First-principles data

HfCoB$_4$ (Pbam) by r2SCAN -> size of the Co NMR quadrupolar coupling C$_Q$ 35.8 MHz, highest ν$_{NQR}$(Co) 7.06 MHz
La$_6$IrSe$_5$ (C2/m) by r²SCAN+rVV10 -> electron occupation of the 4p subshell per selenium atom 4.5, occupied Se 4p band centre relative to E$_F$ -4.14 eV
Cs$_3$Tb$_2$YTe$_6$ (C2/m) by r²SCAN+rVV10 shifted to the HSE06 gap (remark: 4f levels left out) -> calculated E$_{onset}$ − E$_g$ 0.90 eV, direct optical absorption onset E$_{onset}$ at 10 μm⁻¹ 2.88 eV, direct optical absorption coefficient α at λ = 589 nm 0.00 per μm, theoretical maximum power conversion efficiency of a 0.5 μm thick solar cell from direct absorption 4.5 %
Ti12CoAl3 (P4/mmm) by r2SCAN -> closest Ti–Co contact distance 2.74 Å, closest Ti–Ti contact distance 2.74 Å, closest Ti–Al contact distance 2.85 Å